Calculated properties

Task: estimate the RPBE result for Ir/TiN(111) (Ti-terminated, clean), single adatom (prior to any reaction with the substrate) (remark: the same calculation in r2SCAN+rVV10 missed its lab check; the slab's magnetism may be an artefact).
Answer: single-atom adsorption strength relative to the gas-phase atom (higher = more strongly bound) 7.23 eV

Task: estimate the rev-vdW-DF2 result for an isolated Ag adatom on H-covered Si(111) (H bound 1:1 to the top-layer Si atoms) (prior to any reaction with the substrate) (remark: the same calculation in r2SCAN+rVV10 missed its lab check).
Answer: single-atom adsorption strength relative to the gas-phase atom (higher = more strongly bound) 0.47 eV